Simulation summary

Q: What does harmonic transition-state theory on RPBE//rev-vdW-DF2 give for O loss from WO$_{2}$* to form WO* and O* on the Si-terminated (112) facet of tetragonal-phase WSi$_{2}$ already carrying 16.9 Si adatoms per nm² (surface cell area 1.24 nm²) (remark: the surface itself rearranges; an adsorbed state may be short-lived; the layer has a lower arrangement that the search missed)?
A: The log10(k$_{1}$/s⁻¹), forward step, T = 200 °C is 12.8, the log10(k$_{1}$/s⁻¹), forward step, T = 300 °C is 12.8 and the log10(k$_{1}$/s⁻¹), forward step, T = 400 °C is 12.8.

Task: estimate the rev-vdW-DF2 result for splitting of CH$_{3}$OH* into CH$_{3}$* and OH* on the (110) face of molybdenum with preadsorbed chlorine at 5.3 × 10¹⁴ cm⁻² (surface cell area 1.12 nm²) (remark: this method missed its lab check on clean surfaces' barriers; a structure isn't fully relaxed; a lower path, on which other bonds change too, may exist).
Answer: activation energy (E$_{a}$) relative to the adsorbed reactant state 1.28 eV, E$_{TS}$ − E(gas-phase reactant) 0.61 eV and change in apparent activation energy relative to the clean surface, both measured from the gas phase 0.42 eV